[PBEsol at r²SCAN's lattice] β-Si3N4 (P63/m), phosphorus-magnesium pair (P_Si–Mg_Si), charge -1, C1 symmetry, local vibrational mode: the highest of 4 found about its light atoms, mostly of atoms other than the defect's P (remark: further local modes may be missing): harmonic wavenumber = 1199 cm-1
[r²SCAN+rVV10] (101) surface of α-cristobalite SiO2 with 4.9 Q³ silanols/nm², band of the O-H stretch of hydrogen-bonded OH bonded to Si (one mode per cell) at the reacting site after the step O-H* + RuCp2 → O-Ru(C5H5)* + CpH, 1.6 nm² cell (remark: such values missed their lab check in r2SCAN+rVV10; the product may have lower forms): harmonic wavenumber = 3530 cm-1, harmonic wavenumber with D in place of H = 2574 cm-1